{"compound": "KPd2As2", "space_group": "I4/mmm", "method": "r2SCAN+rVV10", "shear modulus μ [GPa]": 26, "elastic modulus (E) [GPa]": 70}